Calculated properties

Task: estimate the r²SCAN result for an aluminum-for-gallium substitution (site 2 of 3) in In<sub>3</sub>Ga<sub>3</sub>PAs<sub>5</sub> (#8) (1 in 9).
Answer: lattice constant a 15.37 Å, b-axis length 4.115 Å, unit-cell edge length c 9.887 Å, average distance from the dopant site to its 4 nearest neighbors 2.469 Å and lattice volume change on a per-atom basis -0.047 %

Task: estimate the r²SCAN result for In substituting for Cd (next to 4 S) in Cd2Zn4S5Se (Pm) (1 in 4).
Answer: lattice constant a 6.967 Å, b-axis length 3.943 Å, unit-cell edge length c 9.690 Å, average distance from the dopant site to its 4 nearest neighbors 2.602 Å and lattice volume change on a per-atom basis 1.432 %

Task: estimate the GGA-PBEsol result for Mo<sub>4</sub>MnB<sub>2</sub>Si (#69) (remark: not the ground state).
Answer: lattice constant a 8.300 Å, b-axis length 8.303 Å and unit-cell edge length c 11.01 Å

Q: What does r²SCAN give for a magnesium-for-titanium substitution in Cu3Au-type TiPt<sub>3</sub> (1 in 8)?
A: The lattice constant a is 3.920 Å, the average distance from the dopant site to its 12 nearest neighbors is 2.805 Å and the lattice volume change on a per-atom basis is -0.040 %.

Task: estimate the r²SCAN result for Pb<sub>6</sub>Se<sub>5</sub> (#12).
Answer: lattice constant a 7.415 Å, b-axis length 12.84 Å, unit-cell edge length c 7.481 Å, ρ 8.089 g cm⁻³, mean nearest-neighbour distance 3.044 Å and interaxial angle β in the conventional cell 109.3 °

Task: estimate the r²SCAN result for Nb substituting for V in V3Co (Pm-3n) (1 in 24).
Answer: lattice constant a 4.637 Å, average distance from the dopant site to its 14 nearest neighbors 2.732 Å and lattice volume change on a per-atom basis 1.367 %

Task: estimate the r2SCAN+rVV10 result for an yttrium-for-tantalum substitution (site 1 of 2) in 6R-TaSe<sub>2</sub> (1 in 8).
Answer: lattice constant a 3.542 Å, unit-cell edge length c 37.81 Å, average distance from the dopant site to its 6 nearest neighbors 2.724 Å and lattice volume change on a per-atom basis 3.685 %

Q: What does r²SCAN give for Co3Cu4Al (P3m1)?
A: The lattice constant a is 2.547 Å and the unit-cell edge length c is 16.56 Å.

Q: What does r²SCAN give for a nickel-for-copper substitution (next to 4 Au, 4 Cu and 4 Zn) in Au<sub>2</sub>Cu<sub>3</sub>Zn<sub>3</sub> (#47) (1 in 12)?
A: The lattice constant a is 3.812 Å, the b-axis length is 3.824 Å, the unit-cell edge length c is 7.559 Å, the average distance from the dopant site to its 12 nearest neighbors is 2.666 Å and the lattice volume change on a per-atom basis is -0.354 %.

Task: estimate the GGA-PBEsol result for YB<sub>2</sub>C<sub>2</sub> (#140).
Answer: lattice constant a 5.325 Å and unit-cell edge length c 7.043 Å

Task: estimate the GGA-PBEsol result for Sn4SSe2Te (P4mm).
Answer: lattice constant a 4.246 Å, unit-cell edge length c 12.07 Å, ρ 6.048 g cm⁻³, mean nearest-neighbour distance 2.835 Å and mean nearest-neighbour (NN) distance of tin for a coordination number of 5 2.972 Å

Q: What does GGA-PBEsol give for Ru substituting for Ni in BaNiO3 (P63mc) (1 in 6)?
A: The lattice constant a is 5.609 Å, the unit-cell edge length c is 4.846 Å, the average distance from the dopant site to its 6 nearest neighbors is 1.966 Å and the lattice volume change on a per-atom basis is 1.695 %.